DFT results

Crystal  System  Functional  Remark  Shortest bond length Co-Co [Å]  Longest bond length Co-Co [Å]  Bond length Co-C (to the adsorbate) [Å]
bare Co(0001) surface  surface Co atom (bonded to 9 Co, and to C of the adsorbate; 0.1 Å above the adsorbate-free surface's top heavy atom; one of 6 alike) beside reacted AlMe3 (split into CH3Al (on Co) and 2 × CH3 (on Co)), coverage 1.19 per nm²  r2SCAN+rVV10  other products may be lower  2.42  2.50  2.15